Calculated properties

HSE06 (partly with r2SCAN force constants) + T-matrix and Boltzmann transport run on 4H-SiC (P63mc), Gd on Si's site, 4H polytype, quasi-cubic (k) Si site, charge -1, no free-carrier scattering, averaged over directions (remark: the same calculation in r2SCAN missed its lab check on dopants that give free carriers; the defect's scattering is probably a little low; rough, as it's largely extrapolated to long waves; from a small supercell, whose images affect the defect strongly) finished: phonon thermal conductivity at 300 K and a defect density of 1 × 10²¹ cm⁻³ = 37.3 W/m·K
PBEsol (partly with r2SCAN force constants) + T-matrix and Boltzmann transport run on tetragonal rutile SnO2, Ca(Sn), charge state -2, free-carrier scattering neglected, defect concentration 1 × 10²⁰ cm⁻³, directionally averaged (remark: the same calculation in r2SCAN missed its lab check on dopants that give free carriers) finished: lattice thermal conductivity at 300 K with defect scattering from the mass difference only = 34.0 W/m·K
r2SCAN + T-matrix and Boltzmann transport run on zinc-blende Ge0.5Si0.5, N(Ge), chemically ordered cell, 1E20 defects/cc, each of charge -1, N relaxes away from the substitutional site, carrier scattering of phonons omitted (remark: this method missed its lab check on dopants that give free carriers; the real, disordered material conducts heat much less well; its structure depends on the supercell's size) finished: lattice thermal conductivity (T = 300 K, boundary mean free path Λb = 20 nm) = 6.82 W/m·K, lattice thermal conductivity (T = 300 K, boundary mean free path Λb = 100 nm) = 12.2 W/m·K, lattice thermal conductivity (T = 300 K, boundary mean free path Λb = 1000 nm) = 18.1 W/m·K
PBEsol (partly with r2SCAN force constants) + T-matrix and Boltzmann transport run on C (Fd-3m), interstitial H, charge -1, no free-carrier scattering (remark: the same calculation in r2SCAN missed its lab check on dopants that give free carriers; from a small supercell, whose images affect the defect strongly) finished: κph (T = 300 K, n_def = 1 × 10¹⁷ cm⁻³) = 2310 W/m·K, κL at 300 K with 1 × 10¹⁸ defects/cm³ = 2270 W/m·K, κ_lat(300 K) at a defect concentration of 1×10¹⁹ cm⁻³ = 1950 W/m·K, lattice heat conductivity for 1 × 10²⁰ defects per cubic centimetre at 300 K = 1100 W/m·K, phonon thermal conductivity at 300 K and a defect density of 1 × 10²¹ cm⁻³ = 430 W/m·K
PBEsol (partly with r2SCAN force constants) + T-matrix and Boltzmann transport run on GaAs, H(i), +1 charge state, excluding phonon scattering by free carriers (remark: the same calculation in r2SCAN missed its lab check on dopants that give free carriers; the defect's scattering is probably a little low; from a small supercell, whose images affect the defect strongly; rough, as an atom is too loosely held to be harmonic) finished: κph (T = 300 K, n_def = 1 × 10¹⁷ cm⁻³) = 35.9 W/m·K, κL at 300 K with 1 × 10¹⁸ defects/cm³ = 35.2 W/m·K, κ_lat(300 K) at a defect concentration of 1×10¹⁹ cm⁻³ = 31.1 W/m·K, lattice heat conductivity for 1 × 10²⁰ defects per cubic centimetre at 300 K = 20.5 W/m·K, phonon thermal conductivity at 300 K and a defect density of 1 × 10²¹ cm⁻³ = 9.08 W/m·K
r2SCAN + T-matrix and Boltzmann transport run on ZnInGaO4 (R3m), As on Ga's site, ordered model, charge +2, no free-carrier scattering, 1e20 defects/cm³, averaged over directions (remark: this method missed its lab check on dopants that give free carriers; the defect's scattering is probably a little low; the real, disordered material conducts heat much less well) finished: lattice thermal conductivity κL at 300 K including only the force-constant perturbation of the defect = 22.4 W/m·K
PBEsol (partly with r2SCAN force constants) + T-matrix and Boltzmann transport run on beta-Ga2O3 (C2/m), Pt on Ga's site, octahedral Ga site, charge +1, no free-carrier scattering, 1e20 defects/cm³, axes b < c < a (remark: the same calculation in r2SCAN missed its lab check on dopants that give free carriers; the defect's scattering is probably a little low) finished: lattice thermal conductivity κ_lat in the [100] direction at 300 K = 11.5 W/m·K, lattice contribution to the thermal conductivity along [010] at 300 K = 18.9 W/m·K, lattice thermal conductivity κL along c* at 300 K = 15.0 W/m·K
PBEsol (partly with r2SCAN force constants) + T-matrix and Boltzmann transport run on Ge, H(i), +1 charge state, excluding phonon scattering by free carriers (remark: the same calculation in r2SCAN missed its lab check on dopants that give free carriers; the host's gap nearly or wholly closes in this functional; rough, as an atom is too loosely held to be harmonic) finished: κph (T = 300 K, n_def = 1 × 10¹⁷ cm⁻³) = 49.9 W/m·K, κL at 300 K with 1 × 10¹⁸ defects/cm³ = 49.8 W/m·K, κ_lat(300 K) at a defect concentration of 1×10¹⁹ cm⁻³ = 48.5 W/m·K, lattice heat conductivity for 1 × 10²⁰ defects per cubic centimetre at 300 K = 42.4 W/m·K, phonon thermal conductivity at 300 K and a defect density of 1 × 10²¹ cm⁻³ = 29.1 W/m·K